| Compound | Space group | System | Method | Result |
|---|---|---|---|---|
| rhombohedral Ta2RuCoSi2 | R-3m | (11-20) surface plane, 7.8-Å-thick slab | r²SCAN | surface energy 2.09 J/m2 |
| Ga2Te5 | I4/m | (101) surface, 20.6 Å film | N12-SX | electron affinity 3.84 eV |